P_Ga in cubic ordered Ga0.875Al0.125As (F-43m, #216) (ordered compound, not a random alloy, Wyckoff site 4a, 4 × As at d_avg = 2.46 Å) was studied in DD-RSH-CAM, where its PL FWHM (300 K, electron capture, initial charge +2) equals 0.24 eV.

Al on Hf's site next to a vacancy of O in monoclinic HfO2 (P21/c) (on the O site with 4 Hf neighbours at a mean 2.20 Å, net spin 0 μB at charge -1 and 1 μB at charge -2) was studied in DFT (r2SCAN) (remark: the pair isn't bound at some charges; one charge would lose its carrier to a band), where its configuration coordinate displacement ΔQ for the -1/-2 transition equals 2.16 amu^½ Å and its largest atomic displacement between the -1 and -2 charge states equals 0.15 Å.

An F atom (in F4W; bonded to W; F-W 1.93 Å; one of 2 alike) of the adsorbed product of the step WF5* → WF4* + F* (earlier: WF6 dissociates at its bond to F) on clean Ge(100)-p(2×2) surface with asymmetric dimers (coverage 0.78 × 10¹⁴ cm⁻²) was studied in r2SCAN+rVV10 (remark: the product may have lower forms), where its Δz above the uppermost heavy atom of the adsorbate-free surface equals 0.3 Å.

2-atom Fe nucleus on a Co(0001) substrate (lowest-energy isomer identified, without surface reaction) was studied in r2SCAN+rVV10 (remark: this method missed its lab check), where its energy released per atom when isolated adatoms aggregate into the cluster (positive if exothermic) equals 0.07 eV, its detachment energy of one atom to an isolated adatom equals 0.14 eV, its energy per atom relative to the bulk metal equals 0.73 eV and its binding energy per atom relative to free atoms (positive = bound) equals 4.16 eV.